Computed values

cubic ordered Mg₀.₇₅Zn₀.₂₅Te (P4̄3m) by r²SCAN => bulk modulus 40 GPa
cubic titanium diselenide (Fd3̄m) by r²SCAN+rVV10 => bulk modulus 50 GPa
monoclinic magnesium sesquicarbide (C2/m) by r²SCAN => bulk modulus 117 GPa; vs measured: bulk modulus = 103 GPa (β, monoclinic)
monoclinic CaCoSi₂ (P2₁/m) by r²SCAN => bulk modulus 111 GPa
L12 Ni₃Ge by r²SCAN => bulk modulus 215 GPa
MgCuAs (F-43m) by r²SCAN => bulk modulus 87 GPa
hexagonal HfIrSn (P6̄2m) by r²SCAN => bulk modulus 180 GPa
hexagonal SrAl₉ZrO₁₅(BO₃) (P6₃) by r²SCAN => bulk modulus 212 GPa
monoclinic CeVO₄Cl (C2/m) by r²SCAN+U => bulk modulus 89 GPa
MgZnSnO4 (P4122) by r²SCAN+rVV10 => bulk modulus 160 GPa
orthorhombic VRh₂ (Cmcm) by r²SCAN => bulk modulus 242 GPa
monoclinic HfVO₄ (P2/c) by r²SCAN+U => bulk modulus 245 GPa